Simulation summary

According to HSE06, As incorporated on the N sublattice (site 8 of 8) in GaInN2 in Cm (1/16 substitution) has an energy of substitution of 1.74 eV.